1. Cl at the Σ5 (310)[001] symmetric tilt grain boundary in bcc W, substituting for W, 6.3 solute atoms per nm²: LAK + Landauer transport (remark: the same calculation in r2SCAN missed its lab check on pure metals' clean boundaries; the solute changed the boundary's structure; may not be converged) segregation-induced change in GB specific resistance 1.48 fΩ m², area-specific resistance 2.77 fΩ m², mean electron reflection probability 67.9 %, area-normalised Landauer conductance, G/A 0.2454 ×10¹⁵ S/m²